Computed values

Task: estimate the r²SCAN result for UNi4Sn (F-43m).
Answer: states at the Fermi level 0.89 per eV per atom

Q: What does r²SCAN give for Y2TiRh4As3 (P-4m2)?
A: The states at the Fermi level is 0.58 per eV per atom.

Q: What does r²SCAN give for Y5CS4 (I4/mmm)?
A: The states at the Fermi level is 0.32 per eV per atom.

Q: What does r²SCAN+U give for Ce6PuO12 (R-3)?
A: The states at the Fermi level is 1.36 per eV per atom.